lithium barium phosphide LiBaP [P-6m2], neutral P monovacancy (VP), 54 atoms per supercell, pure elements as reference
functional: OFR2
remark: doubtful: it includes the strain energy of another functional's geometry
E_form: 3.71 eV

tungsten titanium molybdenum telluride W2TiMoTe8 [Pmm2], neutral Te antisite on the W site (TeW) (site 1 of 2), 24 atoms per supercell, pure elements as reference
functional: PET-MAD-S 1.6 (machine-learned potential)
remark: doubtful: it includes the strain energy of another functional's geometry
E_form: 2.60 eV

Cu4LaAsP2 [P4/nmm], neutral P antisite on the Cu site (PCu), 32 atoms per supercell, pure elements as reference
functional: PET-MAD-S 1.6 (machine-learned potential)
E_form: 1.73 eV

intermetallic MoPd4 [I4/m], neutral Mo antisite on the Pd site (MoPd), 30-atom simulation cell, Mo-rich chemical potentials
functional: PBEsol
E_form: 0.39 eV

intermetallic ZrFeGa5 [P4/mmm], neutral Fe monovacancy (VFe), 28 atoms per supercell, pure elements as reference
functional: HSE06
remark: doubtful: it includes the strain energy of another functional's geometry
E_form: -0.67 eV

calcium platinum rhodium germanide Ca3Pt2Rh2Ge4 [Immm], neutral Rh antisite on the Ge site (RhGe) (3-fold site), 33 atoms per supercell, pure elements as reference
functional: HSE06
remark: doubtful: it includes the strain energy of another functional's geometry
E_form: 0.82 eV

InAl2BAs4 [R3m], neutral As-on-Al antisite (site 2 of 2), 32-atom cell, from the pure elements
functional: MACE-MPA-0 (machine-learned potential)
E_form: 1.81 eV

titanium molybdenum selenide TiMo3Se8 [P-6m2], neutral native Ti interstitial (Ti_i), 36 atoms per supercell, pure elements as reference
functional: LDA
remark: doubtful: it includes the strain energy of another functional's geometry
E_form: -0.86 eV

intermetallic V2Ru3Ir3 [P-6m2], neutral Ru monovacancy (v_Ru), 24 atoms per supercell, pure elements as reference
functional: r2SCAN
E_form: 2.22 eV

Ge5Si2 [R3m], neutral Ge monovacancy (VGe) (site 3 of 10), 42-atom simulation cell, Si-rich chemical potentials
functional: HSE06
remark: doubtful: it includes the strain energy of another functional's geometry
E_form: 3.12 eV

Nb2Ti2CN3 [P4/mmm], neutral Nb antisite on the Ti site (NbTi) (next to 6 N), 32 atoms per supercell, pure elements as reference
functional: HSE06
remark: doubtful: it includes the strain energy of another functional's geometry
E_form: 1.41 eV

cadmium mercury telluride CdHg5Te6 [P3m1], neutral Te monovacancy (VTe) (site 5 of 6), 36 atoms per supercell, pure elements as reference
functional: r2SCAN+SOC
remark: doubtful: it includes the strain energy of another functional's geometry
E_form: 1.61 eV

MgZnO2 [Cm], neutral Mg vacancy (site 1 of 3), 36-atom cell, from the pure elements
functional: rSCAN
remark: doubtful: it includes the strain energy of another functional's geometry
E_form: 9.09 eV

MoMnGaN [P-3m1], neutral Mo-on-Mn antisite, 32-atom cell, from the pure elements
functional: PET-OMat-S (machine-learned potential)
E_form: 0.56 eV

intermetallic Mg3Hf3Zr [P63/m], neutral Zr antisite on the Mg site (ZrMg), 28 atoms per supercell, pure elements as reference
functional: PET-OMAD-S (machine-learned potential)
E_form: -0.01 eV

intermetallic PdCu2 [I4/mmm], neutral Cu monovacancy (VCu), 27-atom simulation cell, Pd-rich chemical potentials
functional: r2SCAN+SOC
E_form: 0.93 eV